According to DFT-PBEsol, W6Fe7 (space group #166) (remark: doubtful) has a V/N of 12.5 Å³ per atom.
According to PET-OMat-S (machine-learned potential), FeCo2NiPd (space group P-1) has a V/N of 12.0 Å³ per atom.
According to PET-OMAD-S+D3(BJ) (machine-learned potential), Zr2TeSe3 (space group Pmn21) has a V/N of 24.0 Å³ per atom.
According to HSEsol, Na2CuAs (space group #63) has a V/N of 20.6 Å³ per atom.